{"formula": "melt-quenched amorphous InGaZnO4 (quench rate 3 K/ps)", "case": "H atom (neighbours Zn at 1.61 Å (which has 3 O), In at 2.02 Å (4 O); nearest O at 2.59 and 2.65 Å) at an O vacancy with one H 2.1 Å away (charge -1; as H on metal; the missing O was bonded to 2 In, 1 Ga and 1 Zn; the metals nearest to the vacant site are In at 1.3 Å, In at 2.1 Å, Ga at 2.3 Å, Zn at 2.7 Å and Ga at 3.4 Å)", "xc": "r²SCAN", "remark": "such values missed their lab check, which had only other elements; a learned potential made the glass; metals trap two of the electrons, and in HSE06 such forms are almost never as stable as charge +1", "²H quadrupole coupling constant C_Q [MHz]": 0.062, "EFG asymmetry parameter η": 0.24}
{"formula": "amorphous In-Zn oxide (In:Zn = 5:1)", "case": "H atom (of a hydroxyl; nearest O at 1.003 and 1.68 Å; its O has In at 2.12 Å (which has 6 O), In at 2.24 Å (4 O), In at 2.50 Å (6 O)) at interstitial H (charge -1; as a hydroxyl; nearest metals Zn at 2.4 Å, In at 2.6 Å, In at 2.9 Å, In at 3.0 Å and In at 3.0 Å)", "xc": "LAK on r²SCAN geometries", "remark": "such values missed their lab check, which had only other elements; a learned potential made the glass; the structure isn't a minimum in HSE06; it may ionize in a larger cell; metals trap two of the electrons, and in HSE06 such forms are almost never as stable as charge +1; includes a lasting rearrangement of the glass", "²H quadrupole coupling constant C_Q [MHz]": 0.184, "EFG asymmetry parameter η": 0.05}
{"formula": "amorphous In-Ga oxide (In:Ga = 2:1)", "case": "H atom (neighbours In at 1.86 Å (which has 6 O), In at 2.11 Å (3 O); nearest O at 2.47 and 2.62 Å) at an O vacancy with one H 2.6 Å away (charge -1; as H on metal; the missing O was bonded to 2 In and 1 Ga; the metals nearest to the vacant site are In at 1.4 Å, In at 1.9 Å, Ga at 2.2 Å, In at 3.4 Å and In at 3.4 Å)", "xc": "LAK on r²SCAN geometries", "remark": "such values missed their lab check, which had only other elements; a learned potential made the glass; metals trap two of the electrons, and in HSE06 such forms are almost never as stable as charge +1", "²H quadrupole coupling constant C_Q [MHz]": 0.042, "EFG asymmetry parameter η": 0.19}
{"formula": "In2O3 (amorphous)", "case": "H atom (neighbours In at 1.85 Å (which has 5 O); nearest O at 2.69 and 2.76 Å) at interstitial H (charge -1; as H on metal; nearest metals In at 1.9 Å, In at 2.8 Å, In at 2.8 Å, In at 3.1 Å and In at 3.5 Å)", "xc": "LAK on r²SCAN geometries", "remark": "such values missed their lab check, which had only other elements; a learned potential made the glass; usually not the lowest form at this charge", "²H quadrupole coupling constant C_Q [MHz]": 0.043, "EFG asymmetry parameter η": 0.16}
{"formula": "amorphous Ga-Zn oxide (Ga:Zn = 1:2)", "case": "H atom (neighbours Zn at 1.60 Å (which has 3 O), Zn at 1.67 Å (3 O); nearest O at 2.58 and 2.85 Å) at interstitial H (charge -1; as H on metal; nearest metals Zn at 1.6 Å, Zn at 1.7 Å, Ga at 2.7 Å, Zn at 3.0 Å and Ga at 3.5 Å)", "xc": "LAK on r²SCAN geometries", "remark": "such values missed their lab check, which had only other elements; a learned potential made the glass; usually not the lowest form at this charge; includes a lasting rearrangement of the glass", "²H quadrupole coupling constant C_Q [MHz]": 0.069, "EFG asymmetry parameter η": 0.59}
{"formula": "amorphous In-Ga-Zn-O (In:Ga:Zn = 3:2:1)", "case": "H atom (neighbours In at 1.76 Å (which has 4 O), In at 2.23 Å (5 O); nearest O at 2.57 and 2.59 Å) at interstitial H (charge -1; as H on metal; nearest metals In at 1.8 Å, In at 2.2 Å, Ga at 3.0 Å, Zn at 3.6 Å and In at 3.7 Å)", "xc": "HSE06 on r²SCAN geometries", "remark": "such values missed their lab check, which had only other elements; a learned potential made the glass; usually not the lowest form at this charge; includes a lasting rearrangement of the glass", "²H quadrupole coupling constant C_Q [MHz]": 0.069, "EFG asymmetry parameter η": 0.09}
{"formula": "amorphous In-Ga-Zn oxide (In:Ga:Zn = 2:3:1)", "case": "H atom (neighbours In at 1.78 Å (which has 4 O); nearest O at 2.49 and 2.62 Å) at an O vacancy holding one H (charge -1; as H on metal; the missing O was bonded to 2 In and 1 Ga; nearest metals In at 1.6 Å, Ga at 2.4 Å, In at 2.4 Å, Ga at 2.8 Å and Zn at 3.1 Å)", "xc": "r²SCAN", "remark": "such values missed their lab check, which had only other elements; a learned potential made the glass; metals trap two of the electrons, and in HSE06 such forms are almost never as stable as charge +1", "²H quadrupole coupling constant C_Q [MHz]": 0.043, "EFG asymmetry parameter η": 0.30}
{"formula": "In-Ga-O in the amorphous phase (In:Ga at. ratio 1:5)", "case": "H atom (neighbours Ga at 1.60 Å (which has 4 O), Ga at 1.94 Å (4 O); nearest O at 2.30 and 2.37 Å) at an O vacancy with one H 4.1 Å away (charge +1; as H on metal; the missing O was bonded to 3 Ga; the metals nearest to the vacant site are Ga at 2.2 Å, Ga at 2.6 Å, Ga at 2.9 Å, Ga at 3.1 Å and Ga at 3.1 Å)", "xc": "r²SCAN", "remark": "such values missed their lab check, which had only other elements; a learned potential made the glass", "²H quadrupole coupling constant C_Q [MHz]": 0.059, "EFG asymmetry parameter η": 0.68}
{"formula": "Ga-Zn-O in the amorphous phase (Ga:Zn at. ratio 5:1)", "case": "H atom (neighbours Ga at 1.54 Å (which has 4 O), Ga at 2.07 Å (3 O); nearest O at 2.55 and 2.64 Å) at an O vacancy holding one H (charge -1; as H on metal; the missing O was bonded to 3 Ga; nearest metals Ga at 1.6 Å, Ga at 1.7 Å, Ga at 2.2 Å, Ga at 3.2 Å and Ga at 3.3 Å)", "xc": "r²SCAN", "remark": "such values missed their lab check, which had only other elements; a learned potential made the glass; metals trap two of the electrons", "²H quadrupole coupling constant C_Q [MHz]": 0.089, "EFG asymmetry parameter η": 0.11}
{"formula": "amorphous In-Ga-Zn-O (In:Ga:Zn = 1:2:1)", "case": "H atom (of a hydroxyl; nearest O at 0.969 and 1.99 Å; its O has Ga at 1.96 Å (which has 5 O), Zn at 2.06 Å (3 O)) at interstitial H (charge -1; as a hydroxyl; nearest metals Zn at 2.5 Å, Ga at 2.5 Å, Ga at 2.6 Å, Zn at 2.9 Å and Ga at 3.1 Å)", "xc": "r²SCAN", "remark": "such values missed their lab check, which had only other elements; a learned potential made the glass; it may ionize in a larger cell; metals trap two of the electrons, and in HSE06 such forms are almost never as stable as charge +1; includes a lasting rearrangement of the glass", "²H quadrupole coupling constant C_Q [MHz]": 0.282, "EFG asymmetry parameter η": 0.02}
{"formula": "amorphous In-Zn oxide (In:Zn = 1:3)", "case": "H atom (neighbours Zn at 1.61 Å (which has 3 O), Zn at 2.04 Å (4 O), In at 2.31 Å (5 O); nearest O at 2.66 and 2.80 Å) at an O vacancy holding one H (charge +1; as H on metal; the missing O was bonded to 1 In and 3 Zn; nearest metals Zn at 1.7 Å, Zn at 2.2 Å, In at 2.2 Å, Zn at 2.5 Å and Zn at 3.2 Å)", "xc": "HSE06 on r²SCAN geometries", "remark": "such values missed their lab check, which had only other elements; a learned potential made the glass", "²H quadrupole coupling constant C_Q [MHz]": 0.060, "EFG asymmetry parameter η": 0.26}
{"formula": "In-Ga-O in the amorphous phase (In:Ga at. ratio 1:2)", "case": "H atom (neighbours Ga at 1.62 Å (which has 3 O), Ga at 1.79 Å (4 O); nearest O at 2.60 and 2.60 Å) at an O vacancy holding one H (charge -1; as H on metal; the missing O was bonded to 1 In and 3 Ga; nearest metals Ga at 1.4 Å, Ga at 2.0 Å, Ga at 2.3 Å, In at 3.1 Å and Ga at 3.3 Å)", "xc": "r²SCAN", "remark": "such values missed their lab check, which had only other elements; a learned potential made the glass; metals trap two of the electrons, and in HSE06 such forms are almost never as stable as charge +1", "²H quadrupole coupling constant C_Q [MHz]": 0.094, "EFG asymmetry parameter η": 0.11}